Formula	Symmetry	Functional	Remark	Result
GaAl4Sb5	Imm2	r²SCAN+SOC	The undoped crystal's own electrons and holes change the coefficient by 10 μV/K or more up to 10¹⁸ per cm³ at 900 K, and the second set's often at heavier doping and lower temperature too. Those values hang on the gap, and on giving electrons and holes the same relaxation time. r2SCAN usually makes a gap too narrow. HSE06 gives these bands a gap of 1.38 eV	intrinsic a-axis conductivity normalised by the relaxation time τ at 600 K 0.00020 ×10¹⁸ per Ω m s; intrinsic a-axis conductivity normalised by the relaxation time τ at 900 K 0.014 ×10¹⁸ per Ω m s; intrinsic b-axis conductivity per unit relaxation time (σ_b/τ) at T = 600 K 0.00013 ×10¹⁸ per Ω m s; intrinsic b-axis conductivity per unit relaxation time (σ_b/τ) at T = 900 K 0.0094 ×10¹⁸ per Ω m s; ratio of c-axis electrical conductivity to relaxation time at 600 K without doping 0.00015 ×10¹⁸ per Ω m s; ratio of c-axis electrical conductivity to relaxation time at 900 K without doping 0.011 ×10¹⁸ per Ω m s
Ba2ZnN2	I4/mmm	HSE06+SOC	-	intrinsic a-axis conductivity normalised by the relaxation time τ at 600 K 5.4e-05 ×10¹⁸ per Ω m s; intrinsic a-axis conductivity normalised by the relaxation time τ at 900 K 0.0059 ×10¹⁸ per Ω m s; ratio of c-axis electrical conductivity to relaxation time at 600 K without doping 7.5e-05 ×10¹⁸ per Ω m s; ratio of c-axis electrical conductivity to relaxation time at 900 K without doping 0.0083 ×10¹⁸ per Ω m s
BiP5	P21/m	r²SCAN+SOC	The undoped crystal's own electrons and holes change the coefficient by 10 μV/K or more up to 10²⁰ per cm³ at 300 K, up to 10²⁰ at 600 K and up to 10²⁰ at 900 K, and the second set's often at heavier doping and lower temperature too. Those values, of which some even have their sign reversed, hang on the overlap, and on giving electrons and holes the same relaxation time. r2SCAN can close a real gap. HSE06 gives these bands no gap	intrinsic σ/τ along the most conductive axis at 300 K 28 ×10¹⁸ per Ω m s; intrinsic σ/τ along the most conductive axis at 600 K 35 ×10¹⁸ per Ω m s; intrinsic σ/τ along the most conductive axis at 900 K 44 ×10¹⁸ per Ω m s; σ/τ (no doping, second principal direction, T = 300 K) 19 ×10¹⁸ per Ω m s; σ/τ (no doping, second principal direction, T = 600 K) 21 ×10¹⁸ per Ω m s; σ/τ (no doping, second principal direction, T = 900 K) 25 ×10¹⁸ per Ω m s
ScPtBi	F-43m	r²SCAN+SOC	The undoped crystal's own electrons and holes change the coefficient by 10 μV/K or more up to 10¹⁹ per cm³ at 300 K, up to 10²⁰ at 600 K and up to 10²⁰ at 900 K, and the second set's often at heavier doping and lower temperature too. Those values, of which some even have their sign reversed, hang on the gap, and on giving electrons and holes the same relaxation time. HSE06 gives these bands no gap	intrinsic electrical conductivity divided by the relaxation time at 300 K 0.98 ×10¹⁸ per Ω m s; intrinsic electrical conductivity divided by the relaxation time at 600 K 2.7 ×10¹⁸ per Ω m s; intrinsic electrical conductivity divided by the relaxation time at 900 K 5.2 ×10¹⁸ per Ω m s